| formula | space group | case | method | remark | result |
|---|---|---|---|---|---|
| gas-phase SnCl<sub>2</sub> + CH<sub>3</sub>C(O)OH ⟶ Sn(CH<sub>3</sub>C(O)O)Cl + HCl | - | - | ωB97M-V//ωB97X-D3(BJ) | - | 298 K reaction enthalpy -8.3 kJ mol⁻¹; Gibbs free energy change for the reaction at 100 °C and 1 bar 2.5 kJ mol⁻¹; Gibbs free energy change for the reaction at 200 °C and 1 bar 5.4 kJ mol⁻¹; Gibbs free energy change for the reaction at 300 °C and 1 bar 8.2 kJ mol⁻¹; Gibbs free energy change for the reaction at 400 °C and 1 bar 11.0 kJ mol⁻¹ |
| reaction H2* → 2 H* on Si-terminated Mo3Si(110) precovered with 17.7 H per nm² | - | A = 1.35 nm² | rev-vdW-DF2 | this method missed its lab check on clean surfaces' barriers; an adsorbed state may be short-lived; the layer rearranges into a higher form than its reference, and a lower one may exist; the search may have missed a lower arrangement of the layer | forward activation barrier from the adsorbed reactant 0.55 eV |
| HfO<sub>2</sub> | Pca2<sub>1</sub> | N substitutional on O, 4-fold Hf-coordinated O site, mean distance 2.18 Å, total magnetic moment 1 μB for q = 0 and 0 μB for q = -1, metastable configuration for q = 0 | r²SCAN | such barriers missed their lab check, and real ones can be far lower | electron capture barrier E<sub>b</sub> (classical, CCD, initial charge state q = 0) 1.65 eV; ΔE<sub>b</sub> for e⁻ capture (Marcus), initial charge state 0 2.05 eV; classical h⁺ capture barrier (CCD curve crossing, q<sub>initial</sub> = -1) 0.00 eV; hole capture barrier from Marcus theory (initial charge state -1) 0.00 eV |
| clean rutile SnO<sub>2</sub>(110) surface | - | C atom (in C2H3O2; bonded to 2 O and C) of reacted acetic acid (split into C2H3O2 (on Sn) and H (on O)), adsorbed at a surface density of 0.78 × 10¹⁴ per cm² | r²SCAN on r²SCAN+rVV10 geometries | other products may be lower; less sure, as electrons probably drifted into a level that the hole pulls down | QTAIM charge of C in the presence of the core hole, including the hole's charge 0.48 e; Bader electron gain ΔN of the adsorbate in response to core ionization (overestimates the transferred charge) 0.30 |
| Mn substituting for Ru at the Σ5 (210)[001] symmetric tilt grain boundary in CsCl-type RuAl | - | 2.51 solute atoms per nm² | r²SCAN + Landauer transport | this method missed its lab check on pure metals' clean boundaries; what a magnetic solute adds depends strongly on the functional; may not be converged | solute-induced increase in specific grain boundary resistance 0.34 fΩ m²; area-specific resistance 2.15 fΩ m²; mean electron reflectivity 74.2 %; Landauer conductance per unit area 0.3451 ×10¹⁵ S/m² |
| orthorhombic PbZrO<sub>3</sub> | - | Co substitutional on Zr | r²SCAN | - | Q<sub>Bader</sub>(Co), q = +7 1.71 e; Q<sub>Bader</sub>(Co), q = -2 1.37 e; Q<sub>Bader</sub>(Co), q = -5 0.38 e |
| beta-Si3N4 | P63/m | C on Si's site, net spin 1 μB at charge +1 and 0 μB at charge 0 | DD-r²SCAN | such values missed their lab check | structural relaxation energy of the q = 0 state from the atomic positions of the q = +1 state 1.64 eV |
| non-crystalline In–Ga–Zn oxide with [In]:[Ga]:[Zn] = 4:2:3 | - | In atom (bonded to 5 O; 3.79 Å from the defect) at an O vacancy holding one H (charge -1; as H on metal; the missing O was bonded to 2 In and 1 Ga; nearest metals In at 1.8 Å, In at 1.8 Å, Ga at 2.1 Å, In at 3.1 Å and Ga at 3.2 Å) | LAK on r²SCAN geometries | such values missed their lab check, which had only other elements; a learned potential made the glass; it may ionize in a larger cell; metals trap two of the electrons, and in HSE06 such forms are almost never as stable as charge +1 | ¹¹⁵In quadrupolar coupling constant C_Q -283 MHz |